Calculated properties

An O atom (bonded to 1 Al at 1.80 Å and 2 Hf at 2.10 to 2.13 Å; 2.5 Å into the amorphous HfO2 from the SiO2/HfO2 interface nearest the channel's lower face) in a stack of HfO₂/SiO₂ doped with Al on (001)-oriented Si was studied in HSE (remark: one small model of the interface), where its IAO partial charge on O in the ground state equals -0.84 e.

Within HSE, an O atom (bonded to 2 Si at 1.62 to 1.66 Å with an angle of 145°; 3.4 Å from the defect's centre; 0.5 Å into the amorphous SiO2 from the interface) at a Si dangling bond (backed by three Si, a centre of the Pb family) (charge 0; spin moment 1 μB; 1.0 Å into the Si from the interface) in a stack of nitrided SiO₂ on (110) silicon (remark: one small model of the interface) is found to have an IAO partial charge on O in the ground state of -0.89 e.